Within r2SCAN+U, MnCdLi₂F₆ (R3) is found to have a mean electron mass of 0.57 m_e.